At the DFT (LDA) level, the (110) surface of Co5Ga4Al (P4/mmm) (4.0 Å film) shows a computed E_g of 0.00 eV.

At the DFT-r2SCAN level, the (010) facet of NaPSe3 (C2/m, monoclinic) (thickness t = 7.7 Å) shows a computed E_g of 1.38 eV.

At the DFT-HSE06 level, the (110) facet of Ti5In4 (I4/mmm, tetragonal) (thickness t = 7.1 Å) shows a computed E_g of 0.00 eV.

According to DFT-r2SCAN, the (010) surface of SnSi3C (Imm2) (3.8 Å film) has a computed E_g of 0.00 eV.

According to DFT-PBEsol, V6CoPd (Pm-3) has a computed E_g of 0.00 eV.

According to DFT-HSE06, Cs2AgCuBr6 (I4/mmm, tetragonal) (remark: doubtful) has a computed E_g of 0.39 eV.

According to optB88-vdW, the (11-20) facet of CsCaSbBr6 (P312, trigonal) (thickness t = 14.7 Å) has a computed E_g of 2.96 eV.

According to DFT-PBEsol, LiCo6Ge6 (P6/mmm, hexagonal) has a computed E_g of 0.00 eV.

According to DFT-r2SCAN, the (100) surface of Zr2TiRuN4 (P21/m) (10.2 Å film) has a computed E_g of 0.00 eV.

At the DFT-HSE06 level, Ba4Se3Te (I4/mmm, tetragonal) shows a computed E_g of 2.65 eV.

According to DFT-HSE06, the (11-20) facet of CuInO3 (R3m, rhombohedral) (thickness t = 10.2 Å) (remark: doubtful: the cells may differ in a second way, such as a distortion that only some of them made, so their differences needn't come from the stated change) has a computed E_g of 1.59 eV.

At the HISS level, CsCaI3 (R-3c, rhombohedral) shows a computed E_g of 5.28 eV.

According to r2SCAN+D3(BJ), a freestanding sheet of ZrPt2Se4Te2 (Cm, monoclinic) (1 layer thick) (remark: doubtful: the gap is so narrow that the bands may be crossed or inverted) has a computed E_g of 0.13 eV.

According to DFT-HSE06, ZrTiPt2Si2 (Pmc2_1, orthorhombic) has a computed E_g of 0.00 eV.

According to DFT-r2SCAN, Ir3Co (I4/mmm, tetragonal) has a computed E_g of 0.00 eV.

According to WC, Co2CuAl3 (P4/mmm) has a computed E_g of 0.00 eV.